Computed values

Calculations on MoIr3Pt4 in I4/mmm (on the lattice of MoCo3Pt4) with r²SCAN yield a density of states within about 0.2 eV of the Fermi energy of 1.047 states/eV per atom.
Calculations on Sr3Mg3In2Ga in P-62m (on the lattice of Ca3Mg3In2Ga) with r2SCAN+SOC (remark: doubtful) yield a density of states within about 0.2 eV of the Fermi energy of 0.549 states/eV per atom.